DFT results

Crystal  Symmetry  Method  Remark  Formation energy referenced to the P3m1 phases of CdHgTe₂ and ZnHgTe₂ [meV per atom]
zinc cadmium mercury telluride ZnCdHg₂Te₄  Cm  PBEsol  -  -1.036
Zn3CdHg4Te8  Cm  HSE06  doubtful: it includes the strain energy of another functional's geometry  1.389